Calculations on Mn5Si3-type Y5Si3 with DFT-r2SCAN yield an Y phonon band center of 130 cm^-1 and a Si phonon band center of 233 cm^-1.

With DFT-r2SCAN, we obtain for CaIn (I4/mmm) a Ca phonon band center of 150 cm^-1 and an In phonon band center of 82 cm^-1.

With r²SCAN+rVV10, we obtain for CaMn2Sb2 (P-3m1, trigonal) a Ca phonon band center of 154 cm^-1, a Mn phonon band center of 153 cm^-1 and a Sb phonon band center of 115 cm^-1.

Calculations on Li3Ba2TaN4 (C2/c) with DFT-r2SCAN yield a Li phonon band center of 391 cm^-1, a Ba phonon band center of 95 cm^-1, a Ta phonon band center of 187 cm^-1 and a N phonon band center of 415 cm^-1.

Calculations on Ag3Mn3TiS8 (R-3m, rhombohedral) with DFT-r2SCAN yield an Ag phonon band center of 68 cm^-1, a Mn phonon band center of 174 cm^-1, a Ti phonon band center of 140 cm^-1 and a S phonon band center of 205 cm^-1.

Calculations on LaYO2Se (P21/m) with DFT-r2SCAN yield a La phonon band center of 140 cm^-1, an Y phonon band center of 179 cm^-1, an O phonon band center of 399 cm^-1 and a Se phonon band center of 113 cm^-1.

Calculations on Pr4O4(PO4)Cl (Pmn2_1, orthorhombic) with DFT-r2SCAN yield a Pr phonon band center of 145 cm^-1, a P phonon band center of 636 cm^-1, an O phonon band center of 445 cm^-1 and a Cl phonon band center of 101 cm^-1.

With DFT-r2SCAN, we obtain for BaAgCrSe3 (P2_1/m, monoclinic) an average phonon frequency ⟨ω⟩ of 128 cm^-1, a Debye characteristic temperature from the first moment of the phonon spectrum of 245 K, a widest phononic band gap of 7 cm^-1, a zero-point vibrational energy (ZPVE) of 23.8 meV atom⁻¹ and a specific heat at constant volume at 298 K of 0.270 kJ/(kg K).

Calculations on Co2AlSi2 (P-3m1, trigonal) with DFT-r2SCAN yield a Co phonon band center of 240 cm^-1, an Al phonon band center of 328 cm^-1 and a Si phonon band center of 309 cm^-1.

Calculations on Sr2Ta2O7 (C2/m) with DFT-r2SCAN yield a Sr phonon band center of 151 cm^-1, a Ta phonon band center of 185 cm^-1 and an O phonon band center of 430 cm^-1.

With DFT-r2SCAN, we obtain for GaAlO3 (Pna2_1, orthorhombic) a Ga phonon band center of 237 cm^-1, an Al phonon band center of 446 cm^-1 and an O phonon band center of 507 cm^-1.

With DFT-r2SCAN, we obtain for Ag6TeO6 (R-3) an Ag phonon band center of 97 cm^-1, a Te phonon band center of 232 cm^-1 and an O phonon band center of 408 cm^-1.